{"compound": "YPt7Sb2", "space_group": "No. 139", "method": "DFT (r2SCAN)", "worst-axis ρ_0λ [×10⁻¹⁶ Ω m²]": 19.8}
{"compound": "C24H30Cd2N2O10", "space_group": "P-1", "method": "r²SCAN+rVV10", "C11 [GPa]": 30.2, "C12 [GPa]": 16.5, "C13 [GPa]": 18.7, "C22 [GPa]": 30.9, "C23 [GPa]": 13.5, "C33 [GPa]": 32.1}
{"compound": "KTbSiS4", "space_group": "No. 4", "method": "r²SCAN+rVV10", "remark": "4f levels left out", "E_above_hull [meV per atom]": 0.0, "theoretical density [g/cm³]": 3.48}
{"compound": "Y3ThRu4", "space_group": "No. 166", "method": "DFT (r2SCAN)", "imaginary dielectric function ε_2 (interband only) at 3 eV": 14, "imaginary dielectric function ε_2 (interband only) at 5 eV": 11}
{"compound": "Ba2InAlO5", "space_group": "P63/mmc", "method": "GW (G₀W₀@r²SCAN)", "calculated direct band gap [eV]": 3.94, "QP renormalization factor Z_VBM": 0.77, "renormalisation factor Z at the conduction-band minimum": 0.86, "calculated band gap including spin-orbit coupling [eV]": 3.92, "calculated lowest direct energy gap with spin–orbit effects [eV]": 3.92}
{"compound": "Na3PrY2Te6", "space_group": "C2/m", "method": "r²SCAN+rVV10 shifted to the HSE06 gap", "index of refraction at 589 nm for light polarized perpendicular to the ab-plane": 2.75, "refractive index n along [010] at λ = 589 nm": 3.05, "refractive index along the a axis at 589 nm": 3.05}
{"compound": "Mn2PdPt", "space_group": "I4/mmm", "method": "DFT (r2SCAN)", "DOS at E_F [per eV per atom]": 0.10}
{"compound": "Pt5Zn", "space_group": "No. 12", "method": "DFT (r2SCAN)", "bulk modulus [GPa]": 245}